We ran PET-OMat-S+D3(BJ) (machine-learned potential) on Ba₂ZrTiO₆ in Fm3̄m (+1.5% uniaxial deformation along [110], cell otherwise fixed) and found that its lowest zone-centre optic mode frequency (negative when imaginary) is 30.22 cm^-1.
When HfTi3O8 in Pmmm is calculated with SevenNet-0 (machine-learned potential), the E_f is -3.2 eV atom⁻¹.